Computed values

We ran r2SCAN linear response, Monte Carlo on tetragonal Sr$_2$CrOsO$_6$ in I4/m (transition: Curie) and found that its Curie temperature from linear response is 566 K. In the lab, Sr2CrOsO6 (double perovskite) shows a Curie temperature of 725 K (ferrimagnetic, approximate).

When rhombohedral CuRhF$_6$ in R$\bar{3}$ (transition: Curie) is calculated with PBE linear response, Monte Carlo, the Curie temperature from linear response is 276 K.

When tetragonal Sr$_2$FeTiO$_6$ in P4/mmm (transition: Curie) is calculated with PBE+U linear response, Monte Carlo, the Curie temperature from linear response is 353 K.

We ran PBE linear response, Monte Carlo on cubic HfFe$_5$ in F$\bar{4}$3m (transition: Curie) and found that its Curie temperature from linear response is 1164 K.